Simulation summary

[r²SCAN+D3(BJ)] C6H5NO3 in P21/m, at 1 GPa: calculated band gap = 2.77 eV
[SCAN0] Mg3Zn3Se5Te in P3m1, on the lattice of Cd3Zn3Se5Te: onset of strong absorption (10 per μm) = 4.379 eV, reflectance at 589 nm = 15.17 %, refractive index at 589 nm = 2.276, extinction coefficient at 589 nm = 0.000, refractive index at 193 nm = 2.834, extinction coefficient at 193 nm = 1.466
[SCAN] Ta3CrW2C3 in No. 156 (remark: doubtful: it includes the strain energy of another functional's geometry): formation energy = -0.28 eV/atom
[DFT-r2SCAN] RhCo in C2/m: net magnetic moment = 1.43 μB/atom
[PET-OMat-S (machine-learned potential)] LiY2Cu2 in No. 127: volume = 21.3 Å³/atom
[DFT-HSE06] Ag2MgSiO4 in No. 82, at 8 GPa: change in volume = -6.285 %
[SOGGA] Cu2Co2TeO6 in No. 12: net magnetic moment = 0.54 μB/atom
[vdW-DF3-opt2] Pb3HgTe4 in No. 123: density of states within about 0.2 eV of the Fermi level = 0.440 states/eV per atom
[DFT (LDA)] Ti3Pd2PtGe2Si in No. 38: density of states within about 0.2 eV of the Fermi level = 0.556 states/eV per atom
[MACE-MPA-0 (machine-learned potential)] SrCdO2 in No. 123: elastic constant C44 = 55.73 GPa, Poisson's ratio (Hill average) = 0.257, longitudinal speed of sound in a polycrystal = 5.312 km/s, transverse speed of sound in a polycrystal = 3.038 km/s, elastic Debye temperature = 402.4 K
[MACE-MPA-0 (machine-learned potential)] Mg4SnSe5 in No. 166 (remark: without LO-TO splitting): highest zone-center phonon frequency = 310 cm-1
[DFT-r2SCAN] WNi5Al4 in No. 123, biaxial ε∥ = +3%, (001) plane: lattice constant a = 2.881 Å, lattice constant c = 14.68 Å, density = 7.976 g/cm³, mean distance to the nearest neighbour = 2.488 Å, shortest distance from W to its first shell of neighbours = 2.640 Å, longest distance from W to its first shell of neighbours = 2.881 Å
[DFT-PBEsol] ScTiFe2C in No. 123 (remark: doubtful): volume = 12.1 Å³/atom
[evGW@r²SCAN] K3Mg2F7 in I4/mmm: onset of strong absorption (10 per μm) = 12.60 eV, reflectance at 589 nm = 1.989 %, refractive index at 589 nm = 1.328, extinction coefficient at 589 nm = 0.000, refractive index at 193 nm = 1.355, extinction coefficient at 193 nm = 0.000
[SevenNet-0 (machine-learned potential)] Rb2LaYTe4 in P2/m: formation energy = -1.48 eV/atom
[MS0] Nb4CrB6 in No. 65 (remark: doubtful: it includes the strain energy of another functional's geometry): formation energy = -0.58 eV/atom